{"compound": "BaSrF4", "space_group": "P4/mmm", "system": "+1% biaxial strain in the (100) plane", "method": "HSE06", "calculated VBM–CBM gap [eV]": 8.36}
{"compound": "orthorhombic Ga2In2SeTe3", "space_group": "Fmm2, orthorhombic", "method": "HSE06", "calculated VBM–CBM gap [eV]": 0.73}
{"compound": "rhombohedral sodium lutetium sulfide (NaLuS2)", "space_group": "R-3m, rhombohedral", "system": "uniaxial [1-100] strain of +4.5%, laterally clamped", "method": "PBEsol", "calculated VBM–CBM gap [eV]": 2.18}
{"compound": "monoclinic Al2As5In4Sb", "space_group": "Cm, monoclinic", "system": "(100) in-plane biaxial strain of +2%", "method": "LDA", "calculated VBM–CBM gap [eV]": 0.00}
{"compound": "ScLaBiFeO6", "space_group": "R3", "method": "PBE", "calculated VBM–CBM gap [eV]": 0.88}
{"compound": "rhombohedral manganese(II) selenide (MnSe)", "space_group": "R-3m, rhombohedral", "system": "at a pressure of 6 GPa", "method": "PBE", "calculated VBM–CBM gap [eV]": 0.32, "lab value": "MnSe (NaCl type, Fm-3m) at ambient pressure: band gap 2.5 eV"}
{"compound": "rhombohedral Al3PtRu4Ti2", "space_group": "R3m, rhombohedral", "method": "PBE", "calculated VBM–CBM gap [eV]": 0.00}
{"compound": "TeMoO6", "space_group": "P4/mbm", "system": "at 20 GPa", "method": "HSE06@PBE", "calculated VBM–CBM gap [eV]": 2.36}
{"compound": "orthorhombic CdHgSeTe", "space_group": "Pmm2, orthorhombic", "method": "PW91", "calculated VBM–CBM gap [eV]": 0.00}
{"compound": "tetragonal BaO6SrZr2", "space_group": "P4/mmm, tetragonal", "method": "HSE06@PBE", "calculated VBM–CBM gap [eV]": 5.17}
{"compound": "orthorhombic O6Sn2TiZr", "space_group": "Pmm2, orthorhombic", "system": "uniaxial strain ∥ [010]: +1.5%", "method": "GLLB-SC", "calculated VBM–CBM gap [eV]": 2.75}
{"compound": "zinc-blende GeSi", "space_group": "F-43m, cubic", "method": "r2SCAN+rVV10", "calculated VBM–CBM gap [eV]": 0.73, "lab value": "Si0.5Ge0.5 (alloy, amorphous): optical gap 1.45 eV (film, hydrogenated a-Si,Ge:H, about 50 at.% Ge, glow discharge, Tauc plot)"}